First-principles data

crystal; case; method; remark; E(+1/0) − EV in terms of the 4H-SiC valence band edge [eV]
substitutional Si on the C site near the SiO2/4H-SiC(1-100) interface; at a depth of 0.2 Å in amorphous SiO2 from interface 1, with 1 O and 3 Si nearest neighbors; HISS; "one site in one model; the same calculation in HSE06 missed its lab check"; 0.70